Calculated properties

reaction Al(C2H5)2(MeCp)* → Al(C2H5)2* + (MeCp)* on Al-terminated D023-ZrAl3(110) by harmonic transition-state theory on RPBE//rev-vdW-DF2 (remark: a reactant or product has no intact minimum) -> log10 of the reaction probability per collision from the gas (300 °C) -9.9
CoH(PF3)4* → Co(PF3)4* + H* on CoSi2(111), Si-terminated, 2.7 N(CH3)2 nm⁻² precoverage, slab cell with a surface area of 1.49 nm² by harmonic transition-state theory on RPBE//rev-vdW-DF2 (remark: may be too fast, as any rise to the separated fragments isn't counted) -> log10 of the reaction probability per collision from the gas (300 °C, if the layer doesn't block it) -13.7